compound & space group & functional & chain–chain binding energy E$_{bind}$ [meV/Å] \\
\hline
CuS$_{2}$Br$_{6}$ & P-1, #2 & rev-vdW-DF2 & 244 \\